First-principles data

At the DFT-PBE level, orthorhombic NbTiSi₄ in F222 shows a DOS near EF (about ±0.2 eV) of 0.257 states/eV per atom.
At the DFT (r2SCAN) level, rhombohedral Zr₃HfCN₃ in R3m (+1.5% strain applied along the [1-100] axis) shows a DOS near EF (about ±0.2 eV) of 0.301 states/eV per atom, an energy difference ΔE with respect to the unstrained lattice of 3.244 meV atom⁻¹ and an axial stress under uniaxial loading (tensile positive) of 5.723 GPa.
At the DFT (LDA) level, tetragonal Al₂CuCo in P4/mmm shows a DOS near EF (about ±0.2 eV) of 0.525 states/eV per atom and an avg. Fermi velocity vF of 4.637 10⁵ m/s.
At the DFT-PBEsol level, bct Sn in I4/mmm (+2.4% biaxial strain in the (110) plane) shows a DOS near EF (about ±0.2 eV) of 0.526 states/eV per atom, an avg. Fermi velocity vF of 15.22 10⁵ m/s and an average in-plane stress (tensile positive) of 1.010 GPa.